Simulation summary

When an O atom (bonded to 1 In and 2 Ga; 3.78 Å from the defect) at interstitial H (charge -1; as H on metal; nearest metals Ga at 1.7 Å, In at 1.9 Å, Ga at 2.8 Å, Ga at 3.0 Å and Ga at 3.0 Å) in amorphous oxide with a metal composition of In:Ga:Zn = 2:3:1 is calculated with r²SCAN (remark: not checked against measurements; a learned potential made the glass; usually not the lowest form at this charge; without the cell's charged background, about 0.2 eV higher per unit of positive charge; with the core hole its sign may differ), the O 1s binding energy shift in the initial-state approximation, relative to the O mean in the pristine film is -0.27 eV and the initial-state O 1s core-level binding energy shift relative to the same atom in the defect-free structure is 0.23 eV.
When an O atom (bonded to 2 In, 1 Ga and 1 Zn; 2.85 Å from the defect) at an O vacancy with two H 3.6 and 3.9 Å away (charge +2; as one H on metal and a hydroxyl; the missing O was bonded to 1 In and 3 Zn; the metals nearest to the vacant site are Zn at 1.7 Å, Zn at 2.2 Å, Zn at 2.2 Å, In at 2.5 Å and Zn at 3.0 Å) in amorphous oxide with a metal composition of In:Ga:Zn = 2:1:3 is calculated with r²SCAN (remark: not checked against measurements; a learned potential made the glass; without the cell's charged background, about 0.2 eV higher per unit of positive charge; with the core hole its sign may differ), the O 1s binding energy shift in the initial-state approximation, relative to the O mean in the pristine film is 0.69 eV and the initial-state O 1s core-level binding energy shift relative to the same atom in the defect-free structure is -0.09 eV.
When an O atom (neighbours Ga at 2.00 Å (which has 4 O), Ga at 2.01 Å (6 O), In at 2.18 Å (5 O), In at 2.22 Å (5 O); 2.34 Å from the defect) at interstitial H (charge -1; as H on metal; nearest metals Ga at 1.8 Å, In at 1.9 Å, Ga at 2.5 Å, Ga at 2.9 Å and Ga at 3.1 Å) in amorphous ternary oxide containing indium and gallium in a mole ratio of 2 to 1 is calculated with r²SCAN (remark: not checked against measurements; a learned potential made the glass; usually not the lowest form at this charge; without the cell's charged background, about 0.2 eV higher per unit of positive charge; with the core hole its sign may differ), the O 1s binding energy shift in the initial-state approximation, relative to the O mean in the pristine film is -0.11 eV and the initial-state O 1s core-level binding energy shift relative to the same atom in the defect-free structure is -0.89 eV.
We ran r²SCAN on an O atom (bonded to 1 Ga and 2 Zn; 3.45 Å from the defect) at an O vacancy with one H 3.5 Å away (charge -1; as H on metal; the missing O was bonded to 2 Ga and 1 Zn; the metals nearest to the vacant site are Ga at 1.3 Å, Ga at 1.8 Å, Zn at 2.1 Å, Ga at 3.2 Å and Ga at 3.5 Å) in amorphous Ga-Zn oxide (Ga:Zn = 2:1) (remark: not checked against measurements; a learned potential made the glass; metals trap two of the electrons; without the cell's charged background, about 0.2 eV higher per unit of positive charge; with the core hole its sign may differ) and found that its O 1s binding energy shift in the initial-state approximation, relative to the O mean in the pristine film is -0.43 eV and its initial-state O 1s core-level binding energy shift relative to the same atom in the defect-free structure is -0.29 eV.
When an O atom (bonded to 1 Ga and 3 Zn; 3.09 Å from the defect) at an O vacancy holding one H (charge +1; as H on metal; the missing O was bonded to 1 Ga and 2 Zn; nearest metals Zn at 1.6 Å, Zn at 1.9 Å, Ga at 2.8 Å, Ga at 3.2 Å and Ga at 3.4 Å) in amorphous ternary oxide containing gallium and zinc in a mole ratio of 1 to 1 is calculated with r²SCAN (remark: not checked against measurements; a learned potential made the glass; includes a lasting rearrangement of the glass; without the cell's charged background, about 0.2 eV higher per unit of positive charge; with the core hole its sign may differ), the O 1s binding energy shift in the initial-state approximation, relative to the O mean in the pristine film is 0.50 eV and the initial-state O 1s core-level binding energy shift relative to the same atom in the defect-free structure is 0.02 eV.
When an O atom (bonded to 2 In and 2 Zn; 3.46 Å from the defect) at an O vacancy (charge +2; the missing O was bonded to 2 In and 2 Zn; nearest metals In at 2.0 Å, In at 2.2 Å, Zn at 2.6 Å, Zn at 2.9 Å and Zn at 3.1 Å) in amorphous oxide with a metal composition of In:Ga:Zn = 3:1:1 is calculated with r²SCAN (remark: not checked against measurements; a learned potential made the glass; includes a lasting rearrangement of the glass; without the cell's charged background, about 0.2 eV higher per unit of positive charge; with the core hole its sign may differ), the O 1s binding energy shift in the initial-state approximation, relative to the O mean in the pristine film is -0.21 eV and the initial-state O 1s core-level binding energy shift relative to the same atom in the defect-free structure is 0.23 eV.
We ran r²SCAN on an O atom (bonded to 3 Ga; 2.60 Å from the defect) at an O vacancy holding one H (charge -1; as H on metal; the missing O was bonded to 3 Ga; nearest metals Ga at 1.4 Å, Ga at 1.9 Å, Ga at 2.0 Å, Ga at 3.2 Å and Ga at 3.5 Å) in amorphous ternary oxide containing indium and gallium in a mole ratio of 1 to 5 (remark: not checked against measurements; a learned potential made the glass; metals trap two of the electrons, and in HSE06 such forms are almost never as stable as charge +1; without the cell's charged background, about 0.2 eV higher per unit of positive charge; with the core hole its sign may differ) and found that its O 1s binding energy shift in the initial-state approximation, relative to the O mean in the pristine film is 0.05 eV and its initial-state O 1s core-level binding energy shift relative to the same atom in the defect-free structure is -0.17 eV.
When an O atom (bonded to 2 In and 2 Zn; 3.45 Å from the defect) at an O vacancy (charge 0; the missing O was bonded to 1 In and 3 Zn; nearest metals Zn at 1.6 Å, In at 1.6 Å, Zn at 2.2 Å, Zn at 2.8 Å and In at 3.3 Å) in amorphous In-Zn oxide (In:Zn = 1:2) is calculated with r²SCAN (remark: not checked against measurements; a learned potential made the glass; it may ionize in a larger cell; with the core hole its sign may differ), the O 1s binding energy shift in the initial-state approximation, relative to the O mean in the pristine film is -0.05 eV and the initial-state O 1s core-level binding energy shift relative to the same atom in the defect-free structure is 0.04 eV.